First-principles data

With r²SCAN+rVV10, we obtain for an Al atom (in C2H6Al; bonded to 2 C, and to 2 O of the surface) of the adsorbed product of the step O-H* + AlMe3 → O-AlMe2* + CH4 on Y$_2$O$_3$(111) (bixbyite, hydroxylated, bridging OH: 3.1 nm⁻²) (coverage 0.52 per nm²) (remark: the product may have lower forms) a d$_{min}$(Al–C) of 1.97 Å, a length of the longest aluminum–carbon bond of 1.99 Å, a d$_{min}$(Al_ads–O_surf) of 1.79 Å, a maximum Al–O bond distance to the substrate of 1.85 Å and a perpendicular height above the outermost heavy atom of the adsorbate-free substrate of 1.4 Å.